Task: estimate the r²SCAN result for MoTa<sub>6</sub> in C2/m.
Answer: density of states within about 0.2 eV of the Fermi level 1.042 states/eV per atom

Q: What does GGA-PBEsol give for Al<sub>3</sub>Ru<sub>2</sub> in I4/mmm?
A: The density of states within about 0.2 eV of the Fermi level is 0.261 states/eV per atom.